Q: What does GGA-PBEsol give for Ti4CdAlC2 (No. 187) (+1.6% biaxial strain in the (10-10) plane) (remark: doubtful)?
A: The smallest first-neighbour distance of cadmium is 3.046 Å.

Q: What does PBE+D3(BJ) give for CrVS4 (No. 187) (+6.75% shear strain between [11-20] and [0001])?
A: The average nearest-neighbor distance ⟨dNN⟩ is 2.307 Å, the smallest first-neighbour distance of chromium is 2.290 Å and the distance from Cr to its farthest first-shell neighbor is 2.295 Å.

Task: estimate the DFT-LDA result for B2 potassium iodide (+2.4% biaxial strain in the (110) plane).
Answer: effective mass of electrons 0.27 m₀
As measured, unstrained KI (Fm-3m) has an electron mass of 0.4 m_e (band mass, cyclotron resonance).

Q: What does HSE06@PBE give for zirconium dioxide (No. 137) (+1.5% uniaxial strain along [110])?
A: The theoretical direct band gap is 6.083 eV.
In experiments on ZrO2 (tetragonal, P42/nmc), the smallest direct gap is 5.87 eV (film, nanostructure, 5 nm layers in Al2O3 nanolaminate, Al2O3 absorption subtracted, optical transmission and reflection).